Calculated properties

formula	space group	system	method	K0 [GPa]	expt.
MgF2	P42/mnm	on the lattice of MnF2	PET-OMat-S (machine-learned potential)	30	unstrained MgF2 (rutile, P42/mnm): bulk modulus 101.5 GPa (single crystal, 293 K, adiabatic, Hill average from single-crystal constants, ultrasonic pulse)